DFT results

| Crystal | Space group | System | Functional | Remark | Result |
|---|---|---|---|---|---|
| Hf | P63/mmc, no. 194 | vacancy-assisted Al migration, on Hf's site, paired with a vacancy of Hf | RPBE on r²SCAN geometries | the same calculation in r2SCAN missed its lab check on differences between solutes | activation energy of diffusion with equilibrium vacancies 3.24 eV; activation energy of diffusion at a fixed vacancy concentration 1.00 eV |
| Nb | Im-3m, no. 229 | Nb vacancy migration, self-diffusion | r2SCAN meta-GGA | - | activation energy of diffusion with equilibrium vacancies 3.34 eV |
| Ti3SiC2 | P63/mmc, no. 194 | vacancy-assisted Al migration, on Si's site, paired with a vacancy of Si | PBEsol on r²SCAN geometries | the same calculation in r2SCAN missed its lab check; diffusion in real samples may be far faster | activation energy of diffusion with equilibrium vacancies (against bulk Si) 3.55 eV |
| Ta | Im-3m | Na migration by the vacancy mechanism, on Ta's site, paired with a vacancy of Ta | PBEsol on r²SCAN geometries | the same calculation in r2SCAN missed its lab check on differences between solutes | activation energy of diffusion with equilibrium vacancies 3.54 eV; activation energy of diffusion at a fixed vacancy concentration 0.26 eV |
| TiAl3 | I4/mmm, no. 139 | vacancy-assisted Sn migration, on Al's site, paired with a vacancy of Al, rich limits set by the pure elements or spontaneous vacancies, ignoring other compounds | RPBE on r²SCAN geometries | the same calculation in r2SCAN missed its lab check; an upper bound; diffusion in real samples may be far faster | activation energy of diffusion with equilibrium vacancies (Ti-rich) 2.36 eV; activation energy of diffusion with equilibrium vacancies (Al-rich) 2.88 eV |
| Rh | Fm-3m | Ti migration by the vacancy mechanism, on Rh's site, paired with a vacancy of Rh | PBEsol on r²SCAN geometries | the same calculation in r2SCAN missed its lab check on differences between solutes | activation energy of diffusion with equilibrium vacancies 4.21 eV; activation energy of diffusion at a fixed vacancy concentration 2.04 eV |
| HfN | Fm-3m, no. 225 | vacancy-assisted Mo migration, on Hf's site, paired with a vacancy of Hf, rich limits set by the pure elements or spontaneous vacancies, ignoring other compounds | optB86b-vdW on r²SCAN geometries | the same calculation in r2SCAN missed its lab check; diffusion in real samples may be far faster | activation energy of diffusion with equilibrium vacancies (Hf-rich) 5.88 eV; activation energy of diffusion with equilibrium vacancies (N-rich) 4.22 eV |
| TiSi2 | Fddd, no. 70 | vacancy-assisted Fe migration, on Ti's site, paired with a vacancy of Ti, axes a < b < c, rich limits set by the pure elements or spontaneous vacancies, ignoring other compounds | PBEsol on r²SCAN geometries | the same calculation in r2SCAN missed its lab check; an upper bound; a lower path may be missing; diffusion in real samples may be far faster | activation energy of diffusion with equilibrium vacancies (Ti-rich) 7.82 eV; activation energy of diffusion with equilibrium vacancies (Si-rich) 5.81 eV |